DFT results

Compound & Space group & Case & observed & Functional & Remark & Result \\
\hline
Sc2MoSi2 & No. 127 & tantalum substitutional on scandium, site fraction 1/12 & - & r2SCAN & - & density of states within about 0.4 eV of the Fermi energy 0.535 states/eV per atom \\
LaPtGe2 & No. 63 & - & - & mBEEF & - & density of states within about 0.4 eV of the Fermi energy 0.357 states/eV per atom \\
Mg2Sc2Ag3Zn & P-4m2 & - & - & r²SCAN+SOC & - & density of states within about 0.4 eV of the Fermi energy 0.545 states/eV per atom \\
RuO2 & No. 205 & - & - & PBEsol & - & density of states within about 0.4 eV of the Fermi energy 0.543 states/eV per atom \\
Ca2LaTaN4 & No. 31 & neutral calcium-on-tantalum antisite, supercell size: 32 atoms & - & r2SCAN & - & net magnetic moment of the simulation cell (spin only) 3 Bohr magnetons; largest local magnetic moment (spin contribution) 0.601 Bohr magnetons \\
rhabdophane-type LaPO4 & - & neutral interstitial oxygen, supercell size: 36 atoms & undoped LaPO4 (P21/c): band gap = 8.7 eV & HISS & - & calculated largest gap near EF 7.702 eV; calculated HOMO-LUMO gap 7.702 eV \\
RhNiAl & No. 69 & - & - & r2SCAN & - & density of states within about 0.4 eV of the Fermi energy 0.629 states/eV per atom \\
Co6BSn2 & No. 225 & - & - & r²SCAN+rVV10 & doubtful: it includes the strain energy of another functional's geometry & formation energy from the elements 0.1 eV/atom \\
TaVAl & No. 74 & neutral vanadium-on-tantalum antisite, supercell size: 36 atoms & - & PBEsol & - & density of states within about 0.4 eV of the Fermi energy 0.856 states/eV per atom \\
Zr3Pd4Sb4 & No. 1 & neutral interstitial zirconium, supercell size: 33 atoms & - & BEEF-vdW & - & density of states within about 0.4 eV of the Fermi energy 0.453 states/eV per atom \\
Sr2Pd4PSb3 & P-4m2 & Sn substituting for Sb (4-fold site), 1 in 12 & - & PET-OMat-S (machine-learned potential) & - & energy of substitution 0.1 eV \\
ordered Cs0.5Rb0.5SbS2 (100) surface & No. 5 & 19.7 Å thick & - & r2SCAN & - & surface energy σ 0.2 J/m2 \\